Calculated properties

We ran PBEsol at r²SCAN's lattice on the B_Si–B_Si complex in 3C-carborundum (3C polytype, charge state 0, point group Cs) and found that its bond length B-C (the shortest at the defect) is 1.609 Å and its mean distance from B to 3 C neighbours (for the defect's B with the longer distance to its nearest C) is 1.636 Å.